First-principles data

Crystal & System & Method & Remark & Result \\
\hline
gaseous PMe & name: methylphosphorus & G0W0@ωB97X-D3(BJ)//ωB97X-D3(BJ) & not checked against measurements & binding energy of occupied level 7 (counted from the highest, with levels of like energy grouped) 18.4 eV; binding energy of occupied level 8 (counted from the highest, with levels of like energy grouped) 23.5 eV \\
gaseous Ti(OMe)3(OSiMe3) & name: trimethoxo(trimethylsiloxo)titanium & G0W0@ωB97X-D3(BJ)//ωB97X-D3(BJ) & not checked against measurements & binding energy of occupied level 7 (counted from the highest, with levels of like energy grouped) 12.8 eV; binding energy of occupied level 8 (counted from the highest, with levels of like energy grouped) 13.4 eV; binding energy of occupied level 9 (counted from the highest, with levels of like energy grouped) 13.7 eV; binding energy of occupied level 10 (counted from the highest, with levels of like energy grouped) 14.2 eV; binding energy of occupied level 11 (counted from the highest, with levels of like energy grouped) 15.1 eV; binding energy of occupied level 12 (counted from the highest, with levels of like energy grouped) 15.4 eV \\
gaseous WH2Cl & name: chlorodihydridotungsten & G0W0@ωB97X-D3(BJ)//ωB97X-D3(BJ) & not checked against measurements & binding energy of occupied level 7 (counted from the highest, with levels of like energy grouped) 12.4 eV; binding energy of occupied level 8 (counted from the highest, with levels of like energy grouped) 12.5 eV; binding energy of occupied level 9 (counted from the highest, with levels of like energy grouped) 12.8 eV; binding energy of occupied level 10 (counted from the highest, with levels of like energy grouped) 13.8 eV; binding energy of occupied level 11 (counted from the highest, with levels of like energy grouped) 24.8 eV \\
gaseous Fe(C6H6) & name: (benzene)iron & G0W0@ωB97X-D3(BJ)//ωB97X-D3(BJ) & not checked against measurements; spin-contaminated & binding energy of occupied level 7 (counted from the highest, with levels of like energy grouped) 10.0 eV; binding energy of occupied level 8 (counted from the highest, with levels of like energy grouped) 12.2 eV; binding energy of occupied level 9 (counted from the highest, with levels of like energy grouped) 12.8 eV; binding energy of occupied level 10 (counted from the highest, with levels of like energy grouped) 14.6 eV; binding energy of occupied level 11 (counted from the highest, with levels of like energy grouped) 14.6 eV; binding energy of occupied level 12 (counted from the highest, with levels of like energy grouped) 15.7 eV \\
gaseous SiMe2(NCO) & name: (isocyanato)dimethylsilicon & G0W0@ωB97X-D3(BJ)//ωB97X-D3(BJ) & not checked against measurements & binding energy of occupied level 7 (counted from the highest, with levels of like energy grouped) 14.0 eV; binding energy of occupied level 8 (counted from the highest, with levels of like energy grouped) 14.4 eV; binding energy of occupied level 9 (counted from the highest, with levels of like energy grouped) 14.9 eV; binding energy of occupied level 10 (counted from the highest, with levels of like energy grouped) 15.1 eV; binding energy of occupied level 11 (counted from the highest, with levels of like energy grouped) 15.8 eV; binding energy of occupied level 12 (counted from the highest, with levels of like energy grouped) 17.1 eV \\
gaseous VMe4 & name: tetramethylvanadium & G0W0@ωB97X-D3(BJ)//ωB97X-D3(BJ) & not checked against measurements & binding energy of occupied level 7 (counted from the highest, with levels of like energy grouped) 14.0 eV; binding energy of occupied level 8 (counted from the highest, with levels of like energy grouped) 21.5 eV \\
gaseous RhOF & name: fluorooxorhodium & G0W0@ωB97X-D3(BJ)//ωB97X-D3(BJ) & not checked against measurements & binding energy of occupied level 7 (counted from the highest, with levels of like energy grouped) 13.6 eV; binding energy of occupied level 8 (counted from the highest, with levels of like energy grouped) 13.9 eV; binding energy of occupied level 9 (counted from the highest, with levels of like energy grouped) 15.5 eV; binding energy of occupied level 10 (counted from the highest, with levels of like energy grouped) 15.6 eV; binding energy of occupied level 11 (counted from the highest, with levels of like energy grouped) 16.1 eV; binding energy of occupied level 12 (counted from the highest, with levels of like energy grouped) 28.3 eV \\
gaseous SiF2(NH2) & name: amidodifluorosilicon & G0W0@ωB97X-D3(BJ)//ωB97X-D3(BJ) & not checked against measurements & binding energy of occupied level 7 (counted from the highest, with levels of like energy grouped) 16.4 eV; binding energy of occupied level 8 (counted from the highest, with levels of like energy grouped) 16.7 eV; binding energy of occupied level 9 (counted from the highest, with levels of like energy grouped) 17.1 eV; binding energy of occupied level 10 (counted from the highest, with levels of like energy grouped) 17.2 eV; binding energy of occupied level 11 (counted from the highest, with levels of like energy grouped) 18.1 eV; binding energy of occupied level 12 (counted from the highest, with levels of like energy grouped) 19.5 eV \\
gaseous pyrimidine & - & G0W0@ωB97X-D3(BJ)//ωB97X-D3(BJ) & - & binding energy of occupied level 7 (counted from the highest, with levels of like energy grouped) 16.3 eV; binding energy of occupied level 8 (counted from the highest, with levels of like energy grouped) 17.3 eV; binding energy of occupied level 9 (counted from the highest, with levels of like energy grouped) 18.3 eV \\
gaseous MnO(OH) & name: hydroxooxomanganese & G0W0@ωB97X-D3(BJ)//ωB97X-D3(BJ) & not checked against measurements; spin-contaminated & binding energy of occupied level 7 (counted from the highest, with levels of like energy grouped) 13.1 eV; binding energy of occupied level 8 (counted from the highest, with levels of like energy grouped) 13.4 eV; binding energy of occupied level 9 (counted from the highest, with levels of like energy grouped) 13.5 eV; binding energy of occupied level 10 (counted from the highest, with levels of like energy grouped) 13.6 eV; binding energy of occupied level 11 (counted from the highest, with levels of like energy grouped) 14.2 eV; binding energy of occupied level 12 (counted from the highest, with levels of like energy grouped) 16.6 eV \\
gaseous YHCl2 & name: dichlorohydridoyttrium & G0W0@ωB97X-D3(BJ)//ωB97X-D3(BJ) & not checked against measurements & binding energy of occupied level 7 (counted from the highest, with levels of like energy grouped) 34.1 eV \\
gaseous SiMe3(SH) & name: trimethyl(sulfanyl)silane & G0W0@ωB97X-D3(BJ)//ωB97X-D3(BJ) & - & binding energy of occupied level 7 (counted from the highest, with levels of like energy grouped) 14.7 eV; binding energy of occupied level 8 (counted from the highest, with levels of like energy grouped) 16.0 eV \\